First-principles data

With DFT-LDA, we obtain for a neutral Sn-on-Si antisite (site 1 of 4) in SnSi4Ge5 in Imm2 (30-atom cell) a theoretical HOMO-LUMO energy gap ΔE_HL of 0.000 eV.